Computed values

Ir substituting for Co in ScCo (Pm-3m) (1 in 16) was studied in PBEsol, where its largest spin moment on one atom equals 0.292 μB.